First-principles data

At the SevenNet-l3i5 (machine-learned potential) level, BeZn4Se3Te2 in Imm2, orthorhombic shows a G_H of 21.27 GPa, a Hill Young's modulus E_H of 56.08 GPa, a Poisson's ratio (Voigt–Reuss–Hill average) of 0.318, a longitudinal acoustic velocity (polycrystalline average) of 3.938 km/s, an aggregate shear-wave velocity V_S of 2.034 km/s and a θ_D from elastic constants of 233.0 K.

At the DFT-r2SCAN level, Zr2W3TiC6 in P4mm, tetragonal (under biaxial strain of -1% in the (100) plane) shows a unit-cell parameter c of 13.23 Å, a volumetric mass density of 10.72 g/cc, a ⟨d_NN⟩ of 2.171 Å, a shortest Zr–neighbor distance in the first coordination shell of 2.236 Å, a longest center-to-vertex distance in the Zr coordination polyhedron of 2.263 Å and an ε_zz (z normal to the (100) plane) of 0.782 %.

According to vdW-DF, HfCoGa2 in Cmcm, orthorhombic (under biaxial strain of +1% in the (100) plane) has an average DOS within approximately ±0.2 eV of the Fermi level of 0.439 states/eV per atom.

According to r2SCAN+D3(BJ), W3S2Se2Te2 in P3m1, trigonal (under biaxial strain of -3% in the (0001) plane) has an ε_zz (z normal to the (0001) plane) of 1.040 %.